Calculated properties

Formula & Symmetry & System & Method & Remark & ²⁹Si isotropic hyperfine coupling constant [MHz] & Anisotropic HF interaction constant b for ²⁹Si (defined by A∥ = a + 2b) [MHz] \\
\hline
diamond cubic elemental silicon & Fd$\bar{3}$m & Se$_\text{Si}$–Pt$_\text{Si}$, charge +1, spin 1/2, about C1 symmetry, nucleus: Si with 4 Si at 2.35 to 2.36 Å, 3.87 Å from the atom with the most spin & r2SCAN on HSE06 geometries & sensitive to the k-mesh; rough, as it's sensitive to the k-mesh; the isotropic part lacks core polarization & -37.4 & -4.77 \\
zinc-blende SiGe & F-43m & interstitial F next to interstitial O, an ordered alloy, charge 0, spin 1/2, about Cs symmetry, nucleus: Si with 1 O at 1.62 Å, 1 F at 1.69 Å and 2 Ge at 2.37 Å, 2.85 Å from the atom with the most spin & PBEsol on HSE06 geometries & this charge is never the stable one; sensitive to the k-mesh; the isotropic part lacks core polarization & -8.02 & -3.37 \\
3C-carborundum & F$\bar{4}$3m & Fe$_\text{Si}$, 3C polytype, charge -1, spin 5/2, about Td symmetry, nucleus: Si with 4 C at 1.85 to 1.89 Å, 3.08 Å from the atom with the most spin, mean of 12 alike & PBEsol on HSE06 geometries & the isotropic part lacks core polarization & -5.07 & -0.59 \\
α-quartz silicon(IV) oxide & - & Na$_\text{i}$–C$_\text{Si}$, charge 0, spin 1/2, about C1 symmetry, nucleus: Si with 4 O at 1.61 to 1.62 Å, 2.9 Å from the atom with the most spin & DD-PBE0 on HSE06 geometries & the isotropic part lacks core polarization & -45.0 & -3.54 \\
beta-trisilicon tetranitride & - & Ir$_\text{i}$, charge -2, spin 1/2, about C3h symmetry, nucleus: Si with 4 N at 1.73 to 1.75 Å, 3.09 Å from the atom with the most spin, mean of 6 alike & PBEsol on HSE06 geometries & this charge is never the stable one; the isotropic part lacks core polarization & 1.69 & -0.40 \\
Si2N2O & Cmc21 & Mn on Si's site, charge -1, spin 2, about C1 symmetry, nucleus: Si with 1 O at 1.62 Å and 3 N at 1.68 to 1.74 Å, 3.01 Å from the atom with the most spin & r2SCAN on HSE06 geometries & the isotropic part lacks core polarization & -8.12 & -0.72 \\